* CuAlAsBr (I212121), +1.6% (001) biaxial strain, out-of-plane dimension fixed: PBE mean distance to the nearest neighbour 2.404 Å, shortest distance from Al to its first shell of neighbours 2.430 Å, longest distance from Al to its first shell of neighbours 2.533 Å